Calculated properties

Pd₁₂Au₃Bi (P4/mmm, No. 123), neutral antisite gold on the palladium sublattice (site 1 of 5), 32-atom cell / PBEsol / average DOS within approximately ±0.4 eV of the Fermi level 1.042 states/eV per atom
Au4Zn3In (P4/mmm) / HSE06 / average DOS within approximately ±0.4 eV of the Fermi level 0.201 states/eV per atom
(110)-oriented MoRh₃Zn₂ surface (P4/mmm, No. 123), 4.0 Å film / r2SCAN / E_surf 2.22 J/m²
(110)-oriented ordered Mg₀.₅Cd₀.₅S₀.₅Se₀.₅ surface (P4/mmm, No. 123), 8.2 Å film / HISS (remark: doubtful: this k-mesh is coarse for a metal) / ionisation energy 5.49 eV
(100)-oriented LaRu₂GeN surface (Cmcm, No. 63), 3.9 Å film / r²SCAN+SOC / average DOS within approximately ±0.2 eV of the Fermi level 0.574 states/eV per atom
CaPtAl (P4/nmm), Hf substituting for Ca, 1 in 8 / HSE06 / average DOS within approximately ±0.4 eV of the Fermi level 0.396 states/eV per atom
(101̄0)-oriented CaCu₂Al surface (P6₃/mmc, No. 194), 10.9 Å film / r²SCAN+D3(BJ)-ATM / work function Φ 3.22 eV
CaZnSn (F4̄3m, No. 216) / HSE06 (remark: doubtful: it includes the strain energy of another functional's geometry) / E_f -0.46 eV atom⁻¹
(110)-oriented Sr₂RuH₆ surface (Fm3̄m, No. 225), 10.6 Å film / TM / electron affinity (EA) 1.93 eV
LaPd₄Zn₈ (C2/m, No. 12), substitutional gallium on the zinc site (14-fold site), 1 in 16 / TM (remark: doubtful: it includes the strain energy of another functional's geometry) / energy of substitution -0.37 eV
filled skutterudite BaPt₄Ge₁₂, substitutional aluminum on the platinum site, 1 in 8 / LDA / average DOS within approximately ±0.4 eV of the Fermi level 0.461 states/eV per atom
Mg₃CdZn₂O₆ (P4̄m2, No. 115), substitutional copper on the magnesium site (site 2 of 2), 1 in 12 / PBEsol / net spin magnetic moment per cell 1 μ_B / maximum local spin moment 0.584 μ_B
(100)-oriented SrPd₂Ge₂ surface (I4/mmm, No. 139), 8.7 Å film / r2SCAN / average DOS within approximately ±0.2 eV of the Fermi level 0.544 states/eV per atom
Zr₅Ga₂Sb (Fmmm, No. 69), neutral antisite gallium on the zirconium sublattice (11-fold site), 32-atom cell, from the pure elements / PBEsol / defect formation enthalpy ΔHf 0.99 eV
Ta2WTiC4 (I-4m2) / r2SCAN / computed band gap Eg 0.00 eV
Cd₄FeOSe₄ (I4̄, No. 82) / HISS / maximum local spin moment 3.600 μ_B
Mg₁₂In₃Bi (P4/mmm, No. 123), neutral antisite bismuth on the magnesium sublattice (site 5 of 5), 32-atom cell, from the pure elements / r2SCAN / defect formation enthalpy ΔHf 0.28 eV
(100)-oriented SrPtZn surface (P4/nmm, No. 129), 4.3 Å film / HSE06 / computed band gap Eg 0.00 eV
(101̄0)-oriented Mg₆Y₂Zr surface (P6/mmm, No. 191), 7.7 Å film / HSE06 (remark: doubtful: it includes the strain energy of another functional's geometry) / E_surf 0.95 J/m²
Th3N4 (R-3m), neutral N interstitial, 28-atom cell / PBEsol (remark: doubtful: the moment doesn't fit the electron count, so bands are partly filled on this k-mesh) / net spin magnetic moment per cell 0.555 μ_B / maximum local spin moment 0.078 μ_B
(112̄0)-oriented Zr₂AlC surface (R3̄m, No. 166), 8.2 Å film / PBEsol / E_surf 2.30 J/m²
Mg₂Eu, (101̄0) surface slab, about 11 Å thick / r2SCAN / net spin moment 2.53 Bohr magnetons per atom
MnTeMoO₆, 2D form / HSE06 / ionisation energy 7.25 eV
δ-MoN (P6₃mc, No. 186), substitutional silver on the molybdenum site (site 1 of 2), 1 in 16 / PBEsol / energy of substitution 4.40 eV